Calculated properties

According to ωB97X-D3(BJ), gaseous Zn(OAc)⁺ (singlet, cation of: (acetato)zinc) has a distance from the zinc centre to a ligand oxygen atom of 1.938 Å and an O–Zn–O interatomic angle of 69 °.
According to B3LYP-D4/C-PCM, the first transition state in the aqueous cleavage of the Zn-O bond of Zn(OH)(H2O)2-OZn(OH)(H2O)2 (a cluster model of an oxide of In, Ga, Zn or Sn, such as IGZO or ITO) by acetic acid (3 further explicit waters, etchant at 1 mol/L, a path on which the metal first binds the new group; at this point: Zn-O forms) has an internuclear distance of the scissile Zn–O bond to the leaving group of 1.934 Å, a magnitude of the imaginary wavenumber of 80 cm⁻¹, a length of the partially formed Zn-O bond of 2.846 Å and a ∠(incoming group···central atom–leaving group) of 79 °.
At the B3LYP-D4/C-PCM level, the third intermediate in the aqueous cleavage of the Zn-O bond of Zn(OH)(H2O)2-OGa(OH)2(H2O) (a cluster model of an oxide of In, Ga, Zn or Sn, such as IGZO or ITO) by oxalic acid (3 further explicit waters, etchant at 1 mol/L, a path on which the metal first binds the new group; at this point: with the bond whole and a new group other than water on the metal) shows an internuclear distance of the scissile Zn–O bond to the leaving group of 2.117 Å.
According to B3LYP-D4/C-PCM, the second transition state in the aqueous cleavage of the Zn-O bond of Zn(OH)(H2O)2-OZn(OH)(H2O)2 (a cluster model of an oxide of In, Ga, Zn or Sn, such as IGZO or ITO) by HF2⁻ (3 further explicit waters, etchant at 1 mol/L, a path on which the metal first binds the new group; at this point: Zn-O forms and Zn-O breaks) has an internuclear distance of the scissile Zn–O bond to the leaving group of 2.517 Å, a magnitude of the imaginary wavenumber of 118 cm⁻¹, a length of the partially formed Zn-O bond of 2.109 Å and a ∠(incoming group···central atom–leaving group) of 65 °.
According to ωB97X-D3(BJ), gaseous Zn(OH)⁻ (singlet, anion of: hydroxozinc) has a distance between the zinc and oxygen atoms of 1.961 Å.
At the B3LYP-D4/C-PCM level, the first transition state in the aqueous cleavage of the Zn-O bond of Zn(OH)(H2O)2-OSn(OH)3 (a cluster model of an oxide of In, Ga, Zn or Sn, such as IGZO or ITO) by HCl (3 further explicit waters, etchant at 1 mol/L, its parts already together, a path on which the metal first binds the new group; at this point: Zn-Cl forms) shows an internuclear distance of the scissile Zn–O bond to the leaving group of 1.995 Å, a magnitude of the imaginary wavenumber of 71 cm⁻¹, a length of the partially formed Zn-Cl bond of 3.071 Å and a ∠(incoming group···central atom–leaving group) of 73 °.
According to B3LYP-D4/C-PCM, the intermediate in the aqueous cleavage of the Zn-O bond of Zn(OH)(H2O)2-OIn(OH)2(H2O) (a cluster model of an oxide of In, Ga, Zn or Sn, such as IGZO or ITO) by HF with H3O⁺ (3 further explicit waters, etchant at 1 mol/L, its parts already together, a path on which the metal first binds the new group; at this point: with the bond whole and a new group other than water on the metal) has an internuclear distance of the scissile Zn–O bond to the leaving group of 1.979 Å, a length of the new Zn-F bond of 1.878 Å and a new bond–leaving group bond angle of 123 °.